Computed values

Q: What does DFT (r2SCAN) give for Ca₂Ni₄AlSi₃ in P4̄m2, no. 115 (remark: metallic, and in good metals electrons carry most of the heat)?
A: The Pugh ratio (K/G) is 2.28, the longitudinal sound velocity is 6.30 km/s, the transverse acoustic velocity is 3.32 km/s, the average sound speed v_avg is 3.71 km/s, the Debye temperature (Θ_D) is 445 K and the lower limit of lattice thermal conductivity is 1.2 W/mK.

Q: What does DFT (r2SCAN) give for Ba3Gd4O9 in R3?
A: The Pugh ratio (K/G) is 2.39, the longitudinal sound velocity is 4.86 km/s, the transverse acoustic velocity is 2.52 km/s, the average sound speed v_avg is 2.82 km/s, the Debye temperature (Θ_D) is 322 K and the lower limit of lattice thermal conductivity is 0.81 W/mK.

Task: estimate the DFT (r2SCAN) result for Ti₂Se₃ in P2₁/m, no. 11.
Answer: Pugh ratio (K/G) 1.44, longitudinal sound velocity 4.48 km/s, transverse acoustic velocity 2.69 km/s, average sound speed v_avg 2.98 km/s, Debye temperature (Θ_D) 322 K and lower limit of lattice thermal conductivity 0.72 W/mK

Task: estimate the r2SCAN+U result for Sr₃CoTa₂O₉ in P3̄m1, no. 164.
Answer: Pugh ratio (K/G) 2.07, longitudinal sound velocity 6.09 km/s, transverse acoustic velocity 3.30 km/s, average sound speed v_avg 3.69 km/s, Debye temperature (Θ_D) 468 K and lower limit of lattice thermal conductivity 1.3 W/mK

Task: estimate the DFT (r2SCAN) result for V₃Te in Pm3̄n, no. 223 (remark: metallic, and in good metals electrons carry most of the heat).
Answer: Pugh ratio (K/G) 1.79, longitudinal sound velocity 6.45 km/s, transverse acoustic velocity 3.65 km/s, average sound speed v_avg 4.06 km/s, Debye temperature (Θ_D) 495 K and lower limit of lattice thermal conductivity 1.3 W/mK

Q: What does DFT (r2SCAN) give for Mn₂Ga₃ in P4/m, no. 83 (remark: metallic, and in good metals electrons carry most of the heat)?
A: The Pugh ratio (K/G) is 1.56, the longitudinal sound velocity is 4.77 km/s, the transverse acoustic velocity is 2.80 km/s, the average sound speed v_avg is 3.11 km/s, the Debye temperature (Θ_D) is 380 K and the lower limit of lattice thermal conductivity is 0.97 W/mK.

Task: estimate the DFT (r2SCAN) result for LaSc₄Ga₅ in P4/mmm, no. 123 (remark: metallic, and in good metals electrons carry most of the heat).
Answer: Pugh ratio (K/G) 2.11, longitudinal sound velocity 4.76 km/s, transverse acoustic velocity 2.57 km/s, average sound speed v_avg 2.86 km/s, Debye temperature (Θ_D) 314 K and lower limit of lattice thermal conductivity 0.74 W/mK

Q: What does DFT (r2SCAN) give for TaBe2 in Fd-3m (remark: metallic, and in good metals electrons carry most of the heat)?
A: The Pugh ratio (K/G) is 1.30, the longitudinal sound velocity is 6.06 km/s, the transverse acoustic velocity is 3.74 km/s, the average sound speed v_avg is 4.12 km/s, the Debye temperature (Θ_D) is 544 K and the lower limit of lattice thermal conductivity is 1.5 W/mK.